First-principles data

## AcF3 [P63/mmc], (10-10) surface
DFT-r2SCAN results
surface energy: 0.60 J/m2

## Be4 Po1 Te4 Zn1 [R3m]
r2SCAN+rVV10 results
volume: 24.1 Å3/atom

## Be1 Cr2 O4 [Pnma]
r2SCAN+U results
bulk modulus: 222 GPa

## Ag1 In1 Mn2 Te4 [I-42m]
r2SCAN+rVV10 results
bulk modulus: 43 GPa

## Be2 N3 P1 [Cc]
DFT-r2SCAN results
bulk modulus: 231 GPa

## Gd1 O12 Sc2 Y2 Zr1 [Cm]
DFT-r2SCAN results
volume: 12.1 Å3/atom

## BaSrPd4Si4 [P4/mmm], (001) surface, another cut
DFT-r2SCAN results
surface energy: 0.90 J/m2

## Ba1 Cr1 Mg3 O12 P2 [P-3]
r2SCAN+rVV10 results
volume: 12.0 Å3/atom